r2SCAN gives an O atom (of a hydroxyl; neighbours Zn at 1.94 Å (which has 4 O), Zn at 2.05 Å (6 O); H at 0.975 Å; 0.97 Å from the defect) at interstitial H (charge -1; as a hydroxyl; nearest metals Zn at 2.2 Å, Zn at 2.5 Å, Ga at 2.7 Å, Ga at 2.8 Å and Ga at 3.0 Å) in a-GaZnO (Ga:Zn = 1:1) (remark: such values missed their lab check; a learned potential made the glass; metals trap two of the electrons) an oxygen-17 quadrupolar coupling C_Q of -4.75 MHz and a quadrupolar asymmetry of 0.66.